{"formula": "Rb2AsOF5", "sg": "I4mm", "xc": "HSE06", "calculated band gap [eV]": 5.58}
{"formula": "HfZrTi4N6", "sg": "P3m1", "xc": "HSE06", "DOS within ~0.4 eV of E_F [states/eV per atom]": 0.322}
{"formula": "Ca2Ag5Zn2", "sg": "P4/mmm", "case": "Ga-for-Zn substitution (GaZn), site fraction 1/8", "xc": "r2SCAN+SOC", "remark": "doubtful: it includes the strain energy of another functional's geometry", "substitution energy [eV]": -0.25}
{"formula": "rutile tin dioxide", "case": "Mo-for-Sn substitution (MoSn), site fraction 1/8", "xc": "rSCAN", "cell spin magnetic moment [μ_B]": 1.969, "max. atomic spin moment m_s [μ_B]": 1.671}
{"formula": "Tl3OAt", "sg": "P63/mmc", "case": "neutral interstitial H (H_{i}), 30-atom simulation cell", "xc": "r2SCAN", "largest displacement magnitude among host-lattice atoms [Å]": 0.120}
{"formula": "Sr6SiSn2", "sg": "P31m", "case": "neutral Sn vacancy, 27-atom cell, from the pure elements", "xc": "r2SCAN", "formation enthalpy [eV]": 2.89}
{"formula": "BiSe2 (bismuth diselenide)", "sg": "C2/m", "xc": "HSE06+D3", "lattice parameter along the a axis [Å]": 16.67, "cell length b [Å]": 4.158, "c lattice constant [Å]": 12.18, "density [g/cm3]": 7.281, "mean nearest-neighbor separation [Å]": 2.585, "conventional unit-cell parameter β [deg]": 127.6}
{"formula": "RbSO4F", "sg": "P-1", "case": "P substituting for S, 25% P", "xc": "r2SCAN+D3(BJ)-ATM", "cell spin magnetic moment [μ_B]": 1, "max. atomic spin moment m_s [μ_B]": 0.362}
{"formula": "Zr4Ag3Pd5Sn4", "sg": "P-43m", "xc": "r2SCAN", "remark": "doubtful: the cell and its end members may not have kept one structure", "excess enthalpy over a mechanical mixture of Fm-3m ZrPd2Sn and Fm-3m ZrAg2Sn [meV atom⁻¹]": -31.75}
{"formula": "Ti5Cu2Al3", "sg": "P-1", "case": "neutral antisite Ti on the Al sublattice (TiAl) (next to 3 Al, 1 Cu and 8 Ti), 30-atom simulation cell", "xc": "r2SCAN", "average displacement of first-nearest-neighbor atoms away from the defect site [Å]": 0.005, "largest displacement magnitude among host-lattice atoms [Å]": 0.072}
{"formula": "Fr4OCl2(100) surface", "sg": "I4/mmm", "case": "11.6 Å thin film", "xc": "HISS", "calculated band gap [eV]": 2.02}
{"formula": "Ba4Au3", "sg": "R-3m", "case": "(0001) surface, 9.1 Å film", "xc": "SCAN+rVV10", "DOS within ~0.2 eV of E_F [states/eV per atom]": 1.085}